* Al(MeC(NMe)2)Cl2 adsorbed on Al-terminated RuAl(100), Me-amd: N,N'-dimethylacetamidinate: rev-vdW-DF2 (remark: this method missed its lab check on binding energies) ΔG_ads (harmonic approximation, 400 °C, 10 Pa) -0.12 eV
* N(CH3)3 adsorbed on Al/Cu-terminated θ-CuAl2(101): optB88-vdW//rev-vdW-DF2 (remark: the same calculation in rev-vdW-DF2 missed its lab check on binding energies) ΔG_ads (harmonic approximation, 200 °C, 10 Pa) 0.17 eV, ΔG_ads (harmonic approximation, 300 °C, 10 Pa) 0.42 eV, ΔG_ads (harmonic approximation, 400 °C, 10 Pa) 0.66 eV
* AlH[N(CH3)2]2 adsorbed on Al-terminated NiAl(100): RPBE//rev-vdW-DF2 (remark: the same calculation in rev-vdW-DF2 missed its lab check on binding energies) ΔG_ads (harmonic approximation, 200 °C, 10 Pa) -0.37 eV, ΔG_ads (harmonic approximation, 300 °C, 10 Pa) -0.05 eV, ΔG_ads (harmonic approximation, 400 °C, 10 Pa) 0.27 eV
* cyclo[C(CH2CH3)(SiI3)CHCHCHCH] on NiSi(010) with mixed Ni–Si termination (cell axes ordered b < a < c): r²SCAN+rVV10//rev-vdW-DF2 (remark: the same calculation in rev-vdW-DF2 missed its lab check on binding energies) ΔG_ads (harmonic approximation, 200 °C, 10 Pa) -0.88 eV, ΔG_ads (harmonic approximation, 300 °C, 10 Pa) -0.54 eV, ΔG_ads (harmonic approximation, 400 °C, 10 Pa) -0.20 eV